Simulation summary

compound & space group & case & theory & remark & result \\
\hline
Y4InGa3Se2 & Pm & - & LDA & - & theoretical electronic band gap 0.00 eV \\
In2Al2P3As & P-4m2 & -1.5% uniaxial strain parallel to [110] & PET-MAD-S 1.6 (machine-learned potential) & - & lowest optical-branch frequency at the BZ center (negative for an imaginary mode) 51.09 cm⁻¹ \\
CdSc2SeTe3 & P1 & - & LDA & without LO-TO splitting & highest phonon wavenumber at q = 0 (without LO–TO splitting) 281 cm⁻¹ \\
ZnSnP2 & R3m & - & r2SCAN & without LO-TO splitting & highest phonon wavenumber at q = 0 (without LO–TO splitting) 340 cm⁻¹ \\